DFT results

low-density a-InGaZnO4 model with ρ = 5.53 g·cm⁻³, O atom (bonded to 2 In, 1 Ga and 1 Zn; 3.20 Å from the defect) at an O vacancy (charge 0; the missing O was bonded to 1 In, 2 Ga and 1 Zn; nearest metals Zn at 1.5 Å, Ga at 1.7 Å, Ga at 2.3 Å, In at 2.4 Å and Ga at 3.7 Å) by r²SCAN (remark: such values missed their lab check; a learned potential made the glass) -> C_Q(¹⁷O) 4.08 MHz, quadrupolar asymmetry parameter ηQ 0.79